Computed values

compound, case, theory, remark, result
gaseous InMe(O2CH)⁻, "singlet, anion of: (formato)(methyl)indium", ωB97X-D3(BJ), -, indium–carbon distance (centre to ligand) 2.266 Å; shortest central atom–ligand distance d(In–O) 2.544 Å; longest center-to-ligand In–O distance 2.564 Å; smallest angle subtended at indium by its carbon and oxygen neighbours 88 deg; largest ∠C–In–O 89 deg; angle between two In–O bonds 52 deg
"Bi-doped Ge (Fd-3m, 2.0×10²⁰ cm⁻³, 0.463 at.% substitutional Bi)", "periodic charge-neutral doping, pristine r2SCAN lattice constants, SOC not included, using the L-valley conduction band edge", DFT (r2SCAN), not checked against measurements, free-electron density normalized to the dopant density (n/N_dop) 1
"HfO2 in the antipolar orthorhombic phase, space group Pbca (No. 61)", "polar-phase (101) in-plane lattice, ε_∥ = +2%, this phase in its lowest-energy epitaxial orientation", DFT (LDA), not checked against measurements, ΔE vs. polar Pca21 film -11.5 meV per formula unit
"β-Si3N4(0001) with mixed OH/NH termination (6.0 and 6.0 groups per nm², respectively)", "reaction aniline → NHPh* + H* (by N-H scission, opening one of the surface's Si-N bonds), 10 Pa gas pressure, 1.50 nm² cell", transition-state theory on r2SCAN+rVV10, "this method missed its lab check on sticking probabilities; the product can fall back, so it assumes a further step that takes 1 s; the slab has a lower form; with estimated vibrations", "log10 of the net turnover frequency in s⁻¹ at 150 °C, neglecting competing reactions -26.6; log10 of the net turnover frequency in s⁻¹ at 250 °C, neglecting competing reactions -24.2; log10 of the net turnover frequency in s⁻¹ at 350 °C, neglecting competing reactions -22.6; log10 of the net turnover frequency in s⁻¹ at 450 °C, neglecting competing reactions -21.5"
gas-phase dissociative ionization e⁻ + Ru(cod)(CO)3 → Ru(CO)3 + cod⁺ + 2 e⁻, "cod: 1,5-cyclooctadiene", ωB97M-V//ωB97X-D3(BJ), not checked against measurements, "E_th (thermochemical, 0 K) 11.04 eV"
aqueous ligand exchange reaction [Hf(OH)6]²⁻ + H2O2 → [Hf(O2)(OH)4(H2O)]²⁻ + H2O, "ligand, in any protonation state: peroxide", r2SCAN-D4/SMD//B3LYP-D4 with no outer waters, "not checked against measurements, and ωB97M-V/SMD's mean absolute error on binding constants is 8.1 log units", log10(K_eq) at T = 25 °C 4.7
aqueous [Mn(HO2)2(H2O)4] complex, "octahedral, sextet, ligand bound by 2 O, protonated at O ×2; ligand, in any protonation state: peroxide", B3LYP-D4/C-PCM with no outer waters, -, maximum harmonic frequency ω_max 3836 cm-1
gas-phase reaction Se(tBu)2 → SeH(tBu) + Me2C=CH2, -, PBE0-D3(BJ), not checked against measurements, "reaction enthalpy ΔH_r at T = 298 K 74.4 kJ mol⁻¹; ΔS(298 K, 1 bar) for the reaction 191 J/(mol K)"
amorphous indium gallium oxide with an atomic In:Ga ratio of 1:1, "O atom (bonded to 4 In at 2.18 to 2.35 Å), defect-free quenched configuration #1", DFT (r2SCAN), such values missed their lab check; a learned potential made the glass, ¹⁷O quadrupole coupling constant (C_Q) 1.78 MHz; EFG tensor asymmetry 0.66
wurtzite GaN alloyed with Sc at 8.33% of the cation sites, "(0001) film, -1% biaxial strain, one Ga44Sc4N48 SQS, lowest-barrier unconstrained switching path found, 48 f.u.", r2SCAN+rVV10, -, volume per cation at the transition state 23.20 Å^3; c/a (TS) 1.677; computed bandgap (at the transition state) 2.50 eV
BH3 on Ru(0001) with every fcc hollow filled by H, molecularly adsorbed at 0.99 per nm², r2SCAN+rVV10, a bond of the surface opens, shortest bond length between an B atom of the adsorbate and an Ru atom of the surface 2.29 Å; shortest bond length between an H atom of the adsorbate and an Ru atom of the surface 1.71 Å; shortest bond length between an B atom of the adsorbate and an H atom of the surface 1.32 Å; largest change in B-H bond length on adsorption 0.132 Å
gas-phase silylation Ru(C2H5)Cp(CO)2 + SiH4 → Ru(SiH3)Cp(CO)2 + C2H6, -, transition-state theory with Eckart tunneling on ωB97M-V//ωB97X-D3(BJ), "not checked against measurements; part of the path wasn't followed, so the barrier may be higher", log10 of the per-collision reaction probability at 100 °C in the high-pressure limit -26.3; log10 of the per-collision reaction probability at 200 °C in the high-pressure limit -21.6; log10 of the per-collision reaction probability at 300 °C in the high-pressure limit -18.4; log10 of the per-collision reaction probability at 400 °C in the high-pressure limit -16.2
AcBbA BcCaB-stacked bilayer Ga2Se3 (α-In2Se3 structure) with the tetrahedral sides facing each other, "stacking order: bottom → top, anions: uppercase", optB86b-vdW, not checked against measurements; sensitive to the choice of valence shells, interlayer distance between facing atomic planes 3.207 Å
Zn2SiO4 (amorphous), "reaction Si-O + HF → Si-F + H-O of one molecule with one Si-O bond, attack at Si with 4 O nearest neighbors, breaking a typical 1.63 Å bond to O, which has 1 Si and 2 Zn neighbors and bond angles of 122° and 129° with that bond", r2SCAN+rVV10, this method missed its lab check on reaction energies; a learned potential made the glass; other bonds change too; the search is unsure in glasses with a metal, "reaction energy ΔE referenced to the isolated molecule and the bare glass, negative if favorable -0.50 eV"
gas-phase ion-pair formation e⁻ + Ru(allyl) → Ru⁺ + allyl⁻ + e⁻, -, PBE0-D3(BJ)//ωB97X-D3(BJ), not checked against measurements; an atom's spin-orbit lowering may be too small, "E_th (thermochemical, 0 K) 9.51 eV"
heterostructure of monolayer WS2 on polar monolayer CuBiP2S6, "2×2/1×1 stacking, polar layer strained to match, polarization pointing toward WS2 on its Cu side", rev-vdW-DF2, not checked against measurements, valence band maximum of WS2 relative to the vacuum level below the polar layer -6.129 eV; CBM of WS2 relative to the CBM of the polar layer 0.145 eV; conduction band edge E_c of WS2 with respect to the vacuum level beneath the polar layer -4.273 eV